First-principles data

Q: What does GGA-PBEsol give for NbPtGe (010) in No. 62 (film 7.9 angstroms in thickness)?
A: The D(E) averaged from about 0.2 eV below to about 0.2 eV above E_F is 0.846 states/eV per atom.

Q: What does LDA give for a sheet of BiSb₂Te₄ in No. 166 (1-layer) (remark: doubtful)?
A: The D(E) averaged from about 0.2 eV below to about 0.2 eV above E_F is 0.526 states/eV per atom.

Q: What does optB88-vdW give for the (100) surface of HfZr2N in Immm (9.9 Å film)?
A: The D(E) averaged from about 0.2 eV below to about 0.2 eV above E_F is 0.813 states/eV per atom.

Task: estimate the r²SCAN result for Y₂SnN in No. 166.
Answer: D(E) averaged from about 0.2 eV below to about 0.2 eV above E_F 0.265 states/eV per atom and mean Fermi velocity ⟨v_F⟩ 6.063 10⁵ m/s

Task: estimate the GGA-PBEsol result for Ru₂CoNi₂Al₃ (112̄0) in No. 160 (film 10.2 angstroms in thickness).
Answer: D(E) averaged from about 0.2 eV below to about 0.2 eV above E_F 0.877 states/eV per atom, spin polarisation of the electronic states near the Fermi level -32.26 % and maximum local spin moment 1.778 μ_B

Q: What does r²SCAN give for the (100) surface of Y2Ag2Sn in P4/mbm (3.8 Å film)?
A: The D(E) averaged from about 0.2 eV below to about 0.2 eV above E_F is 0.738 states/eV per atom.

Task: estimate the r²SCAN result for BaIrIn₂ (110) in No. 63 (film 8.2 angstroms in thickness).
Answer: D(E) averaged from about 0.2 eV below to about 0.2 eV above E_F 0.743 states/eV per atom

Task: estimate the r²SCAN result for the (010) surface of PtSn2 in P21/c (6.6 Å film).
Answer: D(E) averaged from about 0.2 eV below to about 0.2 eV above E_F 0.494 states/eV per atom

Task: estimate the r2SCAN+SOC result for Ba₂As (110) in No. 225 (film 10.9 angstroms in thickness).
Answer: D(E) averaged from about 0.2 eV below to about 0.2 eV above E_F 0.691 states/eV per atom

Task: estimate the PBEsol+SOC result for a (001) film of Ta₂Rh₂In (≈8-Å-thick layer with the outermost Ta substituted by Mo, indices in the ordered crystal's lattice basis).
Answer: D(E) averaged from about 0.2 eV below to about 0.2 eV above E_F 1.357 states/eV per atom

Q: What does GGA-PBEsol give for a (001) film of ScIrAl₂ (≈14-Å-thick layer with the outermost Al substituted by Ga, indices in the ordered crystal's lattice basis)?
A: The D(E) averaged from about 0.2 eV below to about 0.2 eV above E_F is 0.548 states/eV per atom.

Task: estimate the GGA-PBEsol result for Hf₄ZrC₂N₃ (100) in No. 12 (film 9.3 angstroms in thickness).
Answer: D(E) averaged from about 0.2 eV below to about 0.2 eV above E_F 0.362 states/eV per atom

Q: What does r2SCAN+D3(BJ) give for the (100) surface of SrAg2GaS4 in I-42m (6.7 Å film)?
A: The D(E) averaged from about 0.2 eV below to about 0.2 eV above E_F is 0.553 states/eV per atom.

Q: What does r²SCAN give for Mg₃Ru₂PtSn₃ (101̄0) in No. 189 (film 12.9 angstroms in thickness) (remark: doubtful)?
A: The D(E) averaged from about 0.2 eV below to about 0.2 eV above E_F is 0.505 states/eV per atom.

Q: What does r²SCAN give for YZrP₂ in No. 166?
A: The D(E) averaged from about 0.2 eV below to about 0.2 eV above E_F is 0.373 states/eV per atom and the mean Fermi velocity ⟨v_F⟩ is 6.512 10⁵ m/s.

Q: What does HSE give for the (11-20) surface of In4PAs3 in R-3m (9.9 Å film)?
A: The D(E) averaged from about 0.2 eV below to about 0.2 eV above E_F is 0.303 states/eV per atom.

Q: What does vdW-DF2 give for Ti₄GeC₂Bi (112̄0) in No. 187 (film 6.3 angstroms in thickness)?
A: The D(E) averaged from about 0.2 eV below to about 0.2 eV above E_F is 0.755 states/eV per atom.

Q: What does HSE give for NiV₂S₄ (001) in No. 12 (film 15.6 angstroms in thickness)?
A: The D(E) averaged from about 0.2 eV below to about 0.2 eV above E_F is 0.412 states/eV per atom.

Q: What does r2SCAN+rVV10 give for RuPtNi₂Al₄ (110) in No. 99 (film 4.2 angstroms in thickness) (remark: doubtful)?
A: The D(E) averaged from about 0.2 eV below to about 0.2 eV above E_F is 0.502 states/eV per atom.

Q: What does r²SCAN give for Au₅Ag₂In₃ (001) in No. 15 (film 5.2 angstroms in thickness) (remark: doubtful)?
A: The D(E) averaged from about 0.2 eV below to about 0.2 eV above E_F is 0.301 states/eV per atom.

Q: What does r2SCAN-L give for CaNi₂SiAs in No. 107?
A: The D(E) averaged from about 0.2 eV below to about 0.2 eV above E_F is 0.631 states/eV per atom.

Q: What does GGA-PBEsol give for Ti₂Rh₆B (111) in No. 225 (film 9.0 angstroms in thickness)?
A: The D(E) averaged from about 0.2 eV below to about 0.2 eV above E_F is 0.930 states/eV per atom.

Q: What does GGA-PBEsol give for MnFeAl2 in Fm-3m?
A: The D(E) averaged from about 0.2 eV below to about 0.2 eV above E_F is 1.152 states/eV per atom, the mean Fermi velocity ⟨v_F⟩ is 2.189 10⁵ m/s, the spin polarisation of the electronic states near the Fermi level is -83.39 %, the elastic stiffness c11 is 162.1 GPa, the elastic stiffness c12 is 173.1 GPa and the elastic stiffness c44 is 118.2 GPa.

Q: What does HSE give for CaAu₂GaGe in No. 129?
A: The D(E) averaged from about 0.2 eV below to about 0.2 eV above E_F is 0.345 states/eV per atom.

Task: estimate the GGA-PBEsol result for CaLaPd₄Ga₂ (112̄0) in No. 187 (film 10.9 angstroms in thickness) (remark: doubtful).
Answer: D(E) averaged from about 0.2 eV below to about 0.2 eV above E_F 0.544 states/eV per atom

Q: What does GGA-PBEsol give for the (110) surface of MnFe2CoNi2 in P4/mmm (5.2 Å film)?
A: The D(E) averaged from about 0.2 eV below to about 0.2 eV above E_F is 1.056 states/eV per atom and the spin polarisation of the electronic states near the Fermi level is -43.22 %.

Q: What does HSE give for PtZn₃ in No. 59?
A: The D(E) averaged from about 0.2 eV below to about 0.2 eV above E_F is 0.232 states/eV per atom.

Task: estimate the HSE result for La₃ZnAl₃Si₂ in No. 189.
Answer: D(E) averaged from about 0.2 eV below to about 0.2 eV above E_F 0.282 states/eV per atom

Q: What does rev-vdW-DF2 give for Pd₇Cu₄Ga (101̄0) in No. 164 (film 11.0 angstroms in thickness)?
A: The D(E) averaged from about 0.2 eV below to about 0.2 eV above E_F is 0.531 states/eV per atom.

Task: estimate the WC result for TiPd (110) in No. 123 (film 21.7 angstroms in thickness).
Answer: D(E) averaged from about 0.2 eV below to about 0.2 eV above E_F 1.328 states/eV per atom

Q: What does BLYP give for Hf₅In₃ (110) in No. 123 (film 4.3 angstroms in thickness) (remark: doubtful)?
A: The D(E) averaged from about 0.2 eV below to about 0.2 eV above E_F is 1.341 states/eV per atom.

Task: estimate the GGA-PBEsol result for face-centered cubic Pd.
Answer: D(E) averaged from about 0.2 eV below to about 0.2 eV above E_F 2.200 states/eV per atom and mean Fermi velocity ⟨v_F⟩ 2.977 10⁵ m/s